At the r2SCAN level, AlPd2Sr2(013) surface (space group Immm) shows a surface energy of 0.81 J/m2.
According to r2SCAN, Ni4Co3LiSi14(010) surface (space group Immm) (spin-paired calculation) has a surface energy of 1.11 J/m2.
At the r2SCAN level, pyrite-type tin dioxide(311) surface shows a surface energy of 1.55 J/m2.
According to r2SCAN, Al2Ca5Sb6(110) surface (space group Pbam) has a surface energy of 0.63 J/m2.
At the r2SCAN+rVV10 level, tetragonal barium peroxide(001) surface (space group I4/mmm) shows a surface energy of 0.49 J/m2.
According to r2SCAN, the (10-1) surface of KMgPO4 (space group P21) has a surface energy of 0.62 J/m2.
At the r2SCAN+rVV10 level, the (010) surface of LiIn3GaP3TeS (space group Imm2) shows a surface energy of 0.72 J/m2.
At the r2SCAN+U level, α-tin tungstate(210) surface (remark: perhaps lowered by a distortion) shows a surface energy of 0.45 J/m2.
According to r2SCAN, Ag2Na4O(101) surface (space group I4/mmm) has a surface energy of 0.31 J/m2.
According to r2SCAN+rVV10, the (10-11) surface of InSnS2 (space group R-3m) (remark: perhaps lowered by a distortion) has a surface energy of 0.14 J/m2.
According to r2SCAN, the (114) surface of Hf3TiNi4Ge4 (space group I-42m) (no spin) (remark: may be polar) has a surface energy of 2.46 J/m2.
According to r2SCAN, the (01-12) surface of Na2Sr2N (space group P-3m1) has a surface energy of 0.33 J/m2.